Calculated properties

When Cd3Hg3SeTe5 (space group Cm) (-1% uniaxial strain along [100]) is calculated with GGA-PBEsol, the lattice constant a is 23.38 Å, the lattice constant b is 4.593 Å, the lattice constant c is 7.871 Å, the density is 6.869 g/cm³, the mean distance to the nearest neighbour is 2.757 Å and the shortest distance from Cd to its first shell of neighbours is 2.789 Å. We ran GGA-PBE on Mg4Zn3O7 (space group R3m) and found that its lattice constant a is 3.033 Å, its lattice constant c is 51.91 Å, its density is 4.882 g/cm³, its mean distance to the nearest neighbour is 2.134 Å, its shortest distance from O to its first shell of neighbours is 2.118 Å and its longest distance from O to its first shell of neighbours is 2.170 Å. When ordered Ge$_{0.5}$Si$_{0.5}$O$_2$ (space group P6$_3$mc) is calculated with GGA-PBEsol (remark: doubtful), the lattice constant a is 5.434 Å and the lattice constant c is 8.868 Å. When Ba$_3$HfTi$_2$O$_9$ (space group P4/mmm) is calculated with GGA-PBE, the lattice constant a is 4.095 Å, the lattice constant c is 12.19 Å, the density is 6.746 g/cm³, the mean distance to the nearest neighbour is 2.182 Å, the shortest distance from Hf to its first shell of neighbours is 2.047 Å and the longest distance from Hf to its first shell of neighbours is 2.133 Å. When TiIn$_3$O$_6$ (space group R3) is calculated with GGA-PBEsol, the lattice constant a is 5.456 Å, the lattice constant c is 14.28 Å, the density is 6.608 g/cm³, the mean distance to the nearest neighbour is 2.052 Å, the shortest distance from In to its first shell of neighbours is 2.127 Å and the longest distance from In to its first shell of neighbours is 2.331 Å. When ordered InAs$_{0.5}$Sb$_{0.5}$ (space group P3m1) (+3% biaxial strain in the (0001) plane) is calculated with GGA-PBE, the lattice constant a is 4.661 Å, the lattice constant c is 7.342 Å, the density is 5.125 g/cm³, the mean distance to the nearest neighbour is 2.765 Å, the shortest distance from In to its first shell of neighbours is 2.697 Å and the longest distance from In to its first shell of neighbours is 2.887 Å. We ran GGA-PBEsol on GeSi$_2$O$_6$ (space group C2) (+1.6% biaxial strain in the (100) plane) and found that its lattice constant a is 8.599 Å, its lattice constant b is 5.010 Å, its lattice constant c is 5.599 Å, its density is 3.095 g/cm³, its mean distance to the nearest neighbour is 1.640 Å and its shortest distance from Ge to its first shell of neighbours is 1.740 Å. When BaCr2P2O10 (space group Fddd) is calculated with PBE+U, the lattice constant a is 7.407 Å, the lattice constant b is 11.97 Å and the lattice constant c is 16.39 Å. When a freestanding sheet of Zr$_2$SnPtSe$_8$ is calculated with LDA, the lattice constant a is 7.405 Å, the lattice constant b is 12.68 Å, the mean distance to the nearest neighbour is 2.561 Å, the height between the outermost atoms is 3.224 Å, the shortest distance from Pt to its first shell of neighbours is 2.503 Å and the longest distance from Pt to its first shell of neighbours is 2.543 Å. We ran PBE+D3(BJ) on Y$_2$Bi$_2$AsCl (space group P3m1) and found that its lattice constant a is 3.894 Å, its lattice constant c is 26.38 Å, its density is 6.771 g/cm³ and its mean distance to the nearest neighbour is 2.963 Å. We ran LDA on ordered In$_{0.5}$Ga$_{0.5}$Se$_{0.25}$Te$_{0.75}$ (space group Fmm2) (-2.25% biaxial strain in the (001) plane) and found that its lattice constant a is 6.349 Å, its lattice constant b is 11.10 Å, its lattice constant c is 11.68 Å, its density is 6.705 g/cm³, its mean distance to the nearest neighbour is 2.686 Å and its shortest distance from Ga to its first shell of neighbours is 2.428 Å. When AgIn$_5$Te$_8$ (space group C2) (at 3 GPa) is calculated with GGA-PBEsol, the lattice constant a is 8.535 Å, the lattice constant b is 12.02 Å, the lattice constant c is 8.553 Å, the density is 6.444 g/cm³, the mean distance to the nearest neighbour is 2.740 Å and the shortest distance from In to its first shell of neighbours is 2.734 Å.